First-principles data

compound	case	theory	remark	result
Si-N bond breaking by aqueous NH₄⁺/HF₂⁻ etchant in the Si nitride model cluster SiF₃-NHSiH₃	associative reaction path, 1 M etchant as a preformed complex, 3 added explicit waters	ωB97M-V/SMD//B3LYP-D4	this method missed its lab check	TS4 (2-fold H transfer) ΔEel vs. infinitely separated reactants -107.1 kJ/mol; ΔE(INT4, adduct) vs. separated reactants -128.4 kJ/mol; electronic energy of the fifth saddle point (breaking of the silicon–nitrogen bond) measured from the separated-reactant limit -87.4 kJ/mol
Si nitride Si-N scission by HF (SiF₃-NHSiH₃ cluster, aqueous phase)	associative pathway, 2 additional explicit waters, etchant concentration 1 mol/L	ωB97M-V/SMD//B3LYP-D4	this method missed its lab check; no saddle was found, so a constrained structure stands in for it	electronic energy change from the isolated reactants to the fourth TS (cleavage of the silicon–nitrogen bond) -57.1 kJ/mol